Simulation summary

When the ligand transfer F* + B(CH3)3 → CH3* + BF(CH3)2, which hands CH3 to a top Al atom (originally bonded to 5 F) on α-AlF3(01-12) at its fivefold site (1.92 nm² cell) is calculated with transition-state theory on ωB97M-V//r²SCAN+rVV10 (remark: r2SCAN+rVV10 missed its lab check on barriers; the products lie above the transition state), the log10 of the rate constant of crossing the barrier in s⁻¹ (from the adsorbed state, 150 °C) is 4.4, the log10 of the rate constant of crossing the barrier in s⁻¹ (from the adsorbed state, 250 °C) is 5.9 and the log10 of the rate constant of crossing the barrier in s⁻¹ (from the adsorbed state, 350 °C) is 7.0.

When the reaction H* + H* → H2(g) (recombinative desorption) at two top atoms that face each other across a trough (Ge-H and Ge-H) on H-covered Ge(110) (1.36 nm² cell) is calculated with transition-state theory on r²SCAN+rVV10 (remark: this method missed its lab check on barriers), the log10 of the rate constant of crossing the barrier in s⁻¹ (300 °C) is -0.5, the log10 of the rate constant of crossing the barrier in s⁻¹ (400 °C) is 1.8 and the log10 of the rate constant of crossing the barrier in s⁻¹ (500 °C) is 3.5.

When the etch step (*O)3Si(OH) + HF(g) + HF(g) → (*O)2SiF(OH) + *OH + HF(g) (HF breaking the Si-O back bond, with a second HF as the proton's relay) on amorphous SiO2 with 4.1 OH per nm² (at a site where one Si atom starts bonded to O at 1.60, O at 1.63, O at 1.64, O at 1.64 Å, 1.45 nm² cell) is calculated with transition-state theory on RPBE//r²SCAN+rVV10 (remark: r2SCAN+rVV10 missed its lab check on barriers; one patch of a glass that a learned potential made; one site of one small amorphous model; the surface is metastable, as it has a lower form), the log10 of the rate constant of crossing the barrier in s⁻¹ (from the adsorbed state, 25 °C) is -9.6, the log10 of the rate constant of crossing the barrier in s⁻¹ (from the adsorbed state, 250 °C) is -0.3 and the log10 of the rate constant of crossing the barrier in s⁻¹ (from the adsorbed state, 600 °C) is 4.6.

When the reaction OH* + N2H4 → NHNH2* + H2O (surface group's replacement) on hydroxylated Al2O3(0001) of the α phase, with 15.3 bridging OH groups per nm² (1.37 nm² supercell) is calculated with transition-state theory on HSE06-D3(BJ)//r²SCAN+rVV10 (remark: not checked against measurements; a higher saddle may lie on the way; the product isn't quite the equation's; the products lie above the transition state), the log10 of the rate constant of crossing the barrier in s⁻¹ (from the adsorbed state, 100 °C) is -27.0, the log10 of the rate constant of crossing the barrier in s⁻¹ (from the adsorbed state, 200 °C) is -18.4, the log10 of the rate constant of crossing the barrier in s⁻¹ (from the adsorbed state, 300 °C) is -12.8 and the log10 of the rate constant of crossing the barrier in s⁻¹ (from the adsorbed state, 400 °C) is -8.9.